First-principles data

Calculations on In1 N3 Sc2 [No. 71] ((001) plane strained biaxially by -1.2%) with GGA-PBE yield a calculated band gap of 1.09 eV.

With DFT-LDA, we obtain for B3 Fe1 N4 [No. 187] a DOS within ~0.2 eV of E_F of 0.177 states/eV per atom.